When the (11-20) facet of rhombohedral C1 Ta1 Ti1 Zn1 [#160] (film thickness 4.6 Å) is calculated with GAM (remark: doubtful: it includes the strain energy of another functional's geometry), the surface energy γ is 2.6 J m-2.
We ran DFT (LDA) on the (101) facet of tetragonal Au4 Ni1 [#87] (film thickness 10.0 Å) (remark: doubtful: it includes the strain energy of another functional's geometry) and found that its surface energy γ is 1.7 J m-2.
We ran DFT-r2SCAN on the (010) facet of monoclinic Ag2 Al1 [#8] (film thickness 5.8 Å) and found that its surface energy γ is 1.0 J m-2.
We ran DFT-PBEsol on the (010) facet of monoclinic Cu2 O5 Y2 [#12] (film thickness 7.8 Å) and found that its surface energy γ is 1.2 J m-2.
We ran DFT-r2SCAN on the (110) facet of cubic Ag1 Cu1 In1 Sc1 [#216] (film thickness 13.8 Å) and found that its surface energy γ is 1.3 J m-2.
We ran MACE-MPA-0 (machine-learned potential) on the (11-20) facet of rhombohedral Bi1 La2 Te1 [#166] (film thickness 6.9 Å) and found that its surface energy γ is 0.7 J m-2.
We ran r2SCAN+SOC on the (010) surface of Pb4CdS5 [Immm] (11.7 Å film) (remark: doubtful: it includes the strain energy of another functional's geometry) and found that its surface energy γ is 0.1 J m-2.
When the (11-20) facet of rhombohedral C1 K1 N1 O1 [#160] (film thickness 12.5 Å) is calculated with r2SCAN+rVV10, the surface energy γ is 0.2 J m-2.